First-principles data

a free-standing (011) film of 8 cation layers cut from polar orthorhombic (Pca21) Hf0.5Zr0.5O2, polar axis c, Hf and Zr in alternate planes, with 3 H2O taken up on each face and 1 × (H⁺ taken off on the positive face and H⁺ added on the negative face) per 37 Å² cell / one-shot HSE06 on r2SCAN+rVV10 orbitals and geometries (remark: not checked against measurements) / surface energy σ (mean of both faces, relative to the crystal and free H2O at 0 K): -0.03 J/m2 / relative energy (references: bulk monoclinic P21/c and free H2O, 0 K): 58.2 meV per cation / parent-crystal ΔE vs. bulk monoclinic (P21/c): 66.1 meV per cation
TaC(100)-supported Ti_5 cluster (bare support), most favorable adsorption geometry found, cluster unreacted with the surface / r2SCAN+rVV10 (remark: this method missed its lab check) / Eb/n relative to isolated adatoms (positive = attractive): 0.89 eV / binding energy of one atom to the rest of the adsorbed cluster, relative to an isolated adatom (positive if bound): 0.82 eV / formation energy per atom relative to the bulk metal: 0.42 eV / energy released per atom on forming the adsorbed cluster from free gas-phase atoms (positive if exothermic): 4.45 eV / binding energy relative to separate adsorbed clusters of 3 and 2 atoms (positive if bound): 1.77 eV
amorphous Ga2O3, H atom (neighbours Ga at 1.59 Å (which has 4 O); nearest O at 2.46 and 2.59 Å) at an O vacancy holding one H (charge +1; as H on metal; the missing O was bonded to 3 Ga; nearest metals Ga at 1.8 Å, Ga at 2.0 Å, Ga at 2.3 Å, Ga at 3.1 Å and Ga at 3.2 Å) / HSE06 on r2SCAN geometries (remark: such values missed their lab check, which had only other elements; a learned potential made the glass) / ²H QCC (C_Q): 0.067 MHz / quadrupolar asymmetry: 0.14
gas-phase dissociative ionization e⁻ + Ti(NH2)(NMe2) → Ti(NMe2) + NH2⁺ + 2 e⁻ / CCSD(T)//ωB97X-D3(BJ) (remark: not checked against measurements; a structure keeps a stray imaginary mode; a ground state's spin is unsure) / thermodynamic threshold energy at 0 K: 15.37 eV
In-Ga-Zn oxide (amorphous, 2:1:2 metal atomic ratio), O atom (neighbours Ga at 1.83 Å (which has 5 O), Zn at 1.88 Å (4 O), In at 2.12 Å (6 O); 2.44 Å from the defect) at interstitial H (charge 0; as H on metal; nearest metals Zn at 1.7 Å, Zn at 2.0 Å, In at 3.1 Å, Ga at 3.1 Å and Zn at 3.3 Å) / DFT (r2SCAN) (remark: a learned potential made the glass; the structure isn't a minimum in HSE06; this form is never the stable one in HSE06) / ¹⁷O Fermi contact term: -44.0 MHz / smallest-magnitude principal value of the ¹⁷O hyperfine tensor: -16.0 MHz / intermediate-magnitude principal component of the oxygen-17 hyperfine interaction: -16.0 MHz / largest-magnitude principal value of the ¹⁷O hyperfine tensor: -100 MHz
the gas-phase dissociation SiH(OSiH3) → Si(OSiH3) + H / r2SCAN-D4//ωB97X-D3(BJ) (remark: not checked against measurements) / bond dissociation energy (BDE) at 0 K: 3.00 eV
the aqueous cleavage of the Si-C bond of Si(OH)3-CH3 (a cluster model of a low-k organosilicate) by water (helped by NH3), 3 further explicit waters, etchant at 1 mol/L, associative path / r2SCAN-D4/SMD//B3LYP-D4 (remark: this method missed its lab check) / Gibbs free energy of the reactant complex relative to the separated reactants at 25 °C: 6.1 kJ mol⁻¹ / Gibbs free energy of the first transition state (Si-O bond formation and H transfer) relative to the separated reactants at 25 °C: 57.0 kJ mol⁻¹ / G(adduct intermediate) − G(separated reactants) at 25 °C: 59.6 kJ mol⁻¹ / ΔG(isolated reactants → transition state 2) for Si–C cleavage accompanied by H transfer at 25 °C: 152.6 kJ mol⁻¹ / Gibbs free energy of the product complex relative to the separated reactants at 25 °C: -83.6 kJ mol⁻¹
amorphous InGaZnO4 with a low mass density of 4.75 g cm⁻³, O atom (bonded to 2 Ga and 1 Zn; 2.37 Å from the defect) at interstitial H (charge +1; as a hydroxyl; nearest metals In at 2.8 Å, In at 2.8 Å, Ga at 2.8 Å, In at 2.9 Å and Ga at 2.9 Å) / DFT (r2SCAN) (remark: not checked against measurements; a learned potential made the glass; without the cell's charged background, about 0.2 eV higher per unit of positive charge; with the core hole its sign may differ) / O 1s binding energy shift without final-state effects, relative to the O average in the defect-free film: 0.45 eV / ΔEB(O 1s, initial state) with respect to the same site in the defect-free cell: 0.22 eV
Al (Fm-3m) / RPBE (remark: not checked against measurements) / ρ₀λ product (constant mean free path approximation): 5.09 ×10⁻¹⁶ Ω m²
methylated a-SiO2 (SiOCH model) with 2.8 Si-CH3 and 1.4 OH per nm², reaction O-H* + Hf(OiPr)4 → O-Hf(OiPr)3* + iPrOH (Hf(OiPr)4 = tetraisopropoxohafnium), lateral cell area 1.45 nm², under 10 Pa of gas / transition-state theory on r2SCAN+rVV10 (remark: not checked against measurements; one patch of a glass that a learned potential made; the slab may have a lower form) / Arrhenius desorption energy E_des of the gaseous product, T = 250 °C: 0.88 eV / log10 of the prefactor of desorption of the gaseous product in s⁻¹ at 250 °C: 17.6 / common logarithm of k_des in s⁻¹ for the volatile product at 250 °C: 9.1
In-Ga-Zn oxide (amorphous, 3:1:2 metal atomic ratio), O atom (bonded to 1 In, 1 Ga and 1 Zn at 1.84 to 2.13 Å), pristine structure from quench run 2 / LAK on r2SCAN geometries (remark: such values missed their lab check; a learned potential made the glass; the sign means little, as η is near 1) / NQCC C_Q for ¹⁷O: -4.80 MHz
Pca2₁ ZrO2 with Ba on 6.25% and W on 6.25% of the cation sites, fully relaxed, one Zr28Ba2W2O64 special quasirandom structure (SQS), single-domain, x_1 along the long axis and x_3 along P, with P referenced to fluorite / DFT (PBEsol) (remark: not checked against measurements) / elastic stiffness constant C44: 64 GPa / elastic stiffness constant C55: 54 GPa / elastic stiffness constant C66: 84 GPa
amorphous In-Ga oxide (In:Ga = 1:1), Ga atom (bonded to 5 O at 1.87 to 2.01 Å), defect-free, quenched sample 1 / r2SCAN with semicore states (remark: such values missed their lab check; a learned potential made the glass) / NQCC C_Q for Ga-71: 17.0 MHz
GaP, Sn_Ga, q = +1, defect density 1×10²⁰ cm⁻³, without phonon-carrier scattering / r2SCAN + T-matrix and Boltzmann transport (remark: this method missed its lab check on dopants that give free carriers; the defect's scattering is probably a little low) / relative lowering of the 300 K lattice thermal conductivity: 44 % / defect-induced thermal resistivity at 300 K: 7.5 m K/kW
MgO (Fm-3m), vacancy of Mg next to a vacancy of Mg, charge -2, spin 1, about D2h symmetry, nucleus: Mg with 6 O at 2.01 to 2.16 Å, 2.04 Å from the atom with the most spin, mean of 4 alike / hybrid DFT (HSE06) (remark: the isotropic part lacks core polarization) / ²⁵Mg Fermi contact term a_iso: 1.56 MHz / magnesium-25 anisotropic HFCC b defined by A∥ = a_iso + 2b: -0.38 MHz
ZrO2 (Pca2_1), Sr_Zr / DFT (r2SCAN) / Q_Bader(Sr), q = 0: 1.59 e / Q_Bader(Sr), q = -2: 1.58 e